Q: What does SevenNet-l3i5 (machine-learned potential) give for rhombohedral Rh7Ag (R-3m)?
A: The Hill-averaged shear modulus G_H is 67.17 GPa, the Young's modulus E in the Hill approximation is 182.2 GPa, the C11 is 351.1 GPa, the C12 is 168.4 GPa, the C13 is 126.9 GPa and the C33 is 354.6 GPa.

Task: estimate the DFT (r2SCAN) result for orthorhombic SnCaS3 (Cmcm) (at the lattice parameters of SrSnS3).
Answer: Hill-averaged shear modulus G_H 26.87 GPa, Young's modulus E in the Hill approximation 67.30 GPa, Poisson's ratio (Voigt–Reuss–Hill average) 0.253, polycrystalline longitudinal sound velocity 4.707 km/s and isotropic aggregate V_S 2.708 km/s